Relaxed structures from a DFT study of these cases:
- MoO2Cl2 adsorbed on a full inhibitor layer of octylphosphonic acid (bound by OctPO3H2 → PC8H18O3* + ½ H2; 5.0 per nm²) on bare TiN(100)
- the reaction [C8H17O3P]H* + MoO2Cl2 → [C8H17O3P]MoOCl2(OH)* at a full inhibitor layer of octylphosphonic acid (bound by OctPO3H2 → PC8H18O3* + ½ H2; 5.0 per nm²) on bare TiN(100)
- the reaction MoO2Cl2 → MoO2Cl* + Cl* at a full inhibitor layer of octylphosphonic acid (bound by OctPO3H2 → PC8H18O3* + ½ H2; 5.0 per nm²) on bare TiN(100)
- MoO2Cl2 adsorbed on a full inhibitor layer of octylphosphonic acid (bound by OctPO3H2 → PC8H18O3* + ½ H2; 5.0 per nm²), less one molecule per cell, on bare TiN(100)
- the reaction [C8H17O3P]H* + MoO2Cl2 → [C8H17O3P]MoOCl2(OH)* at a full inhibitor layer of octylphosphonic acid (bound by OctPO3H2 → PC8H18O3* + ½ H2; 5.0 per nm²), less one molecule per cell, on bare TiN(100)
- the reaction MoO2Cl2 → MoO2Cl* + Cl* at a full inhibitor layer of octylphosphonic acid (bound by OctPO3H2 → PC8H18O3* + ½ H2; 5.0 per nm²), less one molecule per cell, on bare TiN(100)

They can include metastable forms and reference structures, such as a clean host or a free molecule. Learned potentials proposed many of the starting structures, and made any amorphous part.

A slab (C64H144N80O24P8Ti80), relaxed in r2SCAN+rVV10 with the first 80 atoms held:
400
Lattice="13.3585 0 0 0 13.3585 0 0 0 32.5" pbc="T T F"
N 0 0 6
N 6.679 0 6
Ti 4.676 0.668 6
Ti 11.355 0.668 6
N 2.672 1.336 6
N 9.351 1.336 6
Ti 0.668 2.004 6
Ti 7.347 2.004 6
N 5.343 2.672 6
N 12.023 2.672 6
Ti 3.34 3.34 6
Ti 10.019 3.34 6
N 1.336 4.008 6
N 8.015 4.008 6
Ti 6.011 4.676 6
Ti 12.691 4.676 6
N 4.008 5.343 6
N 10.687 5.343 6
Ti 2.004 6.011 6
Ti 8.683 6.011 6
N 0 6.679 6
N 6.679 6.679 6
Ti 4.676 7.347 6
Ti 11.355 7.347 6
N 2.672 8.015 6
N 9.351 8.015 6
Ti 0.668 8.683 6
Ti 7.347 8.683 6
N 5.343 9.351 6
N 12.023 9.351 6
Ti 3.34 10.019 6
Ti 10.019 10.019 6
N 1.336 10.687 6
N 8.015 10.687 6
Ti 6.011 11.355 6
Ti 12.691 11.355 6
N 4.008 12.023 6
N 10.687 12.023 6
Ti 2.004 12.691 6
Ti 8.683 12.691 6
Ti 0 0 8.112
Ti 6.679 0 8.112
N 4.676 0.668 8.112
N 11.355 0.668 8.112
Ti 2.672 1.336 8.112
Ti 9.351 1.336 8.112
N 0.668 2.004 8.112
N 7.347 2.004 8.112
Ti 5.343 2.672 8.112
Ti 12.023 2.672 8.112
N 3.34 3.34 8.112
N 10.019 3.34 8.112
Ti 1.336 4.008 8.112
Ti 8.015 4.008 8.112
N 6.011 4.676 8.112
N 12.691 4.676 8.112
Ti 4.008 5.343 8.112
Ti 10.687 5.343 8.112
N 2.004 6.011 8.112
N 8.683 6.011 8.112
Ti 0 6.679 8.112
Ti 6.679 6.679 8.112
N 4.676 7.347 8.112
N 11.355 7.347 8.112
Ti 2.672 8.015 8.112
Ti 9.351 8.015 8.112
N 0.668 8.683 8.112
N 7.347 8.683 8.112
Ti 5.343 9.351 8.112
Ti 12.023 9.351 8.112
N 3.34 10.019 8.112
N 10.019 10.019 8.112
Ti 1.336 10.687 8.112
Ti 8.015 10.687 8.112
N 6.011 11.355 8.112
N 12.691 11.355 8.112
Ti 4.008 12.023 8.112
Ti 10.687 12.023 8.112
N 2.004 12.691 8.112
N 8.683 12.691 8.112
N -0.001 0.001 10.238
Ti 4.699 0.671 10.229
Ti 11.331 0.668 10.222
N 2.671 1.336 10.236
Ti 0.651 2.031 10.219
Ti 7.362 2.008 10.229
N 5.348 2.669 10.25
Ti 10.03 3.339 10.229
Ti 3.345 3.355 10.219
N 8.017 4.005 10.248
Ti 6 4.662 10.227
Ti 12.683 4.67 10.228
Ti 1.989 6.005 10.24
Ti 8.698 5.987 10.215
N 6.678 6.68 10.238
Ti 4.652 7.347 10.222
Ti 11.378 7.35 10.229
N 9.351 8.015 10.236
Ti 0.683 8.686 10.229
Ti 7.331 8.71 10.219
N 12.027 9.349 10.249
Ti 3.351 10.019 10.229
Ti 10.024 10.034 10.219
N 1.338 10.685 10.248
Ti 6.004 11.349 10.227
Ti 12.679 11.341 10.227
Ti 2.019 12.666 10.214
Ti 8.669 12.684 10.24
N 6.682 -0.001 10.263
N 9.347 1.333 10.264
N 12.019 2.668 10.264
N 1.333 4.01 10.259
N 4.001 5.347 10.257
N 10.692 5.346 10.256
N 0.002 6.679 10.263
N 2.668 8.013 10.264
N 5.34 9.347 10.264
N 8.013 10.689 10.259
N 4.012 12.025 10.256
N 10.68 12.026 10.257
Ti 0 -0.001 12.217
Ti 2.672 1.334 12.214
Ti 6.679 6.679 12.217
Ti 9.352 8.013 12.215
N 11.367 0.644 12.29
N 4.664 0.693 12.311
N 0.671 1.985 12.342
N 7.356 1.996 12.298
Ti 5.359 2.692 12.34
N 3.346 3.318 12.292
N 10.016 3.355 12.303
Ti 8.032 4.026 12.344
N 6.006 4.7 12.313
N 12.695 4.658 12.296
N 1.989 6.019 12.327
N 8.678 6.029 12.331
N 4.688 7.323 12.29
N 11.344 7.373 12.311
N 0.676 8.675 12.298
N 7.351 8.664 12.342
Ti 12.039 9.371 12.34
N 3.338 10.035 12.303
N 10.025 9.997 12.293
Ti 1.352 10.706 12.344
N 6.015 11.338 12.297
N 12.685 11.379 12.313
N 1.999 12.708 12.332
N 8.668 12.698 12.327
Ti 6.675 0.003 12.372
Ti 9.349 1.332 12.4
Ti 12.033 2.665 12.412
Ti 1.319 3.982 12.386
Ti 3.978 5.335 12.356
Ti 10.678 5.348 12.379
Ti 13.353 6.683 12.372
Ti 2.67 8.011 12.4
Ti 5.354 9.346 12.412
Ti 7.999 10.661 12.386
Ti 3.999 12.027 12.38
Ti 10.658 12.014 12.356
O 9.573 1.392 14.379
O 11.872 2.51 14.412
O 5.596 2.856 14.421
O 1.499 3.972 14.391
O 7.915 3.975 14.403
O 10.829 5.455 14.372
O 2.893 8.072 14.379
O 5.193 9.19 14.412
O 12.276 9.535 14.421
O 8.179 10.65 14.392
O 1.237 10.653 14.403
O 4.15 12.134 14.372
O 3.733 5.188 14.479
O 13.119 6.604 14.468
O 10.413 11.865 14.48
O 6.44 13.284 14.467
H 5.043 5.175 15.128
H 11.723 11.853 15.129
H 4.879 1.721 15.155
P 10.643 2.09 15.212
P 6.625 3.716 15.171
P 11.804 6.27 15.2
H 11.56 8.402 15.154
P 3.964 8.77 15.211
P 13.305 10.395 15.171
P 5.125 12.948 15.199
H 9.337 3.775 15.318
P 2.486 4.73 15.259
H 1.074 6.343 15.334
H 2.656 10.453 15.317
P 9.166 11.408 15.26
H 7.755 13.022 15.334
O 5.983 5.097 15.533
O 12.664 11.776 15.533
O 4.443 0.944 15.628
O 11.122 7.624 15.627
O 9.972 3.32 15.927
O 1.784 5.958 15.932
O 3.292 10 15.927
O 8.464 12.637 15.932
H 11.754 0.277 16.219
H 5.077 6.958 16.219
H 3.53 2.878 16.302
H 10.198 9.55 16.304
H 7.685 2.076 16.446
H 12.782 4.556 16.44
H 1.007 8.753 16.444
H 6.107 11.236 16.438
C 11.142 1.092 16.603
C 4.464 7.773 16.603
C 7.012 2.9 16.708
C 2.917 3.705 16.664
C 12.137 5.395 16.725
C 0.333 9.576 16.708
C 9.594 10.383 16.666
C 5.46 12.074 16.724
H 10.226 0.651 17.008
H 1.964 3.254 16.968
H 11.186 4.951 17.027
H 3.548 7.33 17.007
H 8.638 9.942 16.975
H 4.511 11.627 17.027
H 6.087 2.448 17.079
H 12.767 9.123 17.077
H 12.83 2.263 17.269
H 6.149 8.948 17.269
H 8.444 4.394 17.363
H 1.768 11.066 17.369
H 6.924 0.108 17.519
H 4.51 4.873 17.549
H 0.247 6.782 17.524
H 11.197 11.544 17.543
C 11.911 1.841 17.691
C 5.231 8.523 17.69
C 7.637 3.79 17.782
C 0.959 10.462 17.785
C 3.574 4.396 17.858
C 12.747 6.204 17.87
C 10.261 11.072 17.856
C 6.069 12.885 17.868
H 11.317 2.684 18.059
H 4.635 9.365 18.058
H 5.327 0.243 18.239
H 6.884 4.49 18.156
H 2.922 5.196 18.224
H 12.007 6.923 18.24
H 0.206 11.163 18.159
H 9.614 11.876 18.225
H 12.855 0.076 18.477
H 8.852 2.179 18.499
H 6.185 6.764 18.477
H 2.168 8.846 18.5
H 4.479 2.589 18.605
H 0.523 4.535 18.603
H 11.164 9.264 18.603
H 7.208 11.218 18.598
C 5.576 7.598 18.85
C 12.253 0.914 18.85
C 8.179 2.938 18.92
C 1.496 9.606 18.921
C 3.863 3.413 18.988
C 13.201 5.295 19.008
C 10.549 10.089 18.987
C 6.529 11.98 19.004
H 11.326 0.47 19.239
H 4.651 7.147 19.236
H 2.923 2.951 19.322
H 9.609 9.627 19.32
H 7.351 2.385 19.382
H 12.339 4.744 19.405
H 0.666 9.054 19.381
H 5.67 11.43 19.409
H 9.792 4.22 19.538
H 3.113 10.88 19.547
H 0.577 2.023 19.609
H 7.248 8.719 19.612
H 1.415 6.569 19.738
H 8.109 13.252 19.721
H 5.488 4.543 19.829
H 12.177 11.213 19.83
C 12.992 1.606 19.985
C 8.925 3.72 19.989
C 6.308 8.294 19.986
C 2.242 10.383 19.994
C 0.544 6.034 20.139
C 7.237 12.723 20.13
C 4.566 4.058 20.174
C 11.253 10.732 20.173
H 12.404 2.463 20.337
H 5.712 9.146 20.338
H 8.283 4.52 20.381
H 1.603 11.184 20.386
H 6.575 0.143 20.532
H 13.236 6.808 20.544
H 3.941 4.865 20.578
H 10.629 11.541 20.576
H 10 2.013 20.73
H 3.311 8.671 20.735
H 7.175 6.504 20.805
H 8.307 11.001 20.849
H 0.488 13.168 20.805
H 5.485 2.242 20.871
H 1.617 4.311 20.852
H 12.16 8.911 20.87
C 9.379 2.826 21.133
C 2.691 9.484 21.138
C 13.275 0.678 21.157
C 6.597 7.368 21.158
C 4.909 3.079 21.288
C 0.991 5.113 21.266
C 11.589 9.751 21.287
C 7.685 11.807 21.261
H 12.325 0.274 21.535
H 5.65 6.957 21.535
H 8.501 2.337 21.577
H 1.81 8.997 21.578
H 3.986 2.637 21.687
H 0.114 4.611 21.696
H 10.663 9.315 21.685
H 6.807 11.311 21.696
H 11.043 4.026 21.791
H 4.354 10.682 21.803
H 1.647 1.696 21.93
H 2.635 6.33 21.945
H 8.321 8.397 21.931
H 9.334 13.023 21.928
H 6.646 4.112 22.018
H 13.335 10.767 22.021
C 10.151 3.552 22.224
C 3.461 10.206 22.233
C 0.672 1.347 22.296
C 7.347 8.043 22.296
C 5.701 3.721 22.418
C 1.757 5.826 22.372
C 12.385 10.387 22.418
C 8.456 12.523 22.361
H 0.134 2.25 22.612
H 9.538 4.372 22.622
H 6.802 8.942 22.612
H 2.848 11.025 22.633
H 5.155 4.594 22.797
H 1.133 6.625 22.795
H 11.848 11.267 22.794
H 7.835 13.325 22.781
H 11.186 1.821 22.958
H 4.494 8.472 22.962
H 2.81 4.085 23.059
H 9.509 10.785 23.053
H 6.52 1.89 23.184
H 8.08 6.225 23.174
H 13.18 8.547 23.19
H 1.393 12.883 23.173
C 10.569 2.631 23.363
C 3.876 9.282 23.369
C 0.876 0.435 23.497
C 2.207 4.893 23.489
C 7.557 7.132 23.498
C 8.906 11.594 23.48
C 5.999 2.774 23.571
C 12.667 9.438 23.574
H 9.677 2.149 23.779
H 2.983 8.798 23.782
H 13.255 0.106 23.867
H 1.328 4.407 23.929
H 6.58 6.798 23.868
H 8.027 11.108 23.921
H 5.054 2.408 23.991
H 11.716 9.084 23.989
H 12.222 3.843 24.072
H 5.53 10.487 24.086
H 10.581 12.8 24.148
H 3.884 6.093 24.161
H 2.642 1.422 24.274
H 7.789 3.777 24.27
H 9.316 8.132 24.274
H 1.108 10.419 24.281
C 11.326 3.354 24.467
C 4.632 10.001 24.477
C 1.656 1.101 24.622
C 2.999 5.605 24.577
C 8.333 7.803 24.623
C 9.697 12.309 24.566
C 6.832 3.426 24.666
C 0.145 10.08 24.672
H 10.706 4.13 24.924
H 4.012 10.777 24.933
H 1.133 1.988 24.988
H 7.803 8.687 24.989
H 9.093 13.082 25.047
H 6.314 4.292 25.085
H 2.396 6.38 25.057
H 12.994 10.954 25.088
H 11.641 2.669 25.257
H 4.942 9.313 25.267
H 10.035 11.617 25.341
H 3.332 4.912 25.353
H 1.803 0.426 25.467
H 7.042 2.733 25.483
H 8.485 7.13 25.468
H 0.342 9.386 25.491
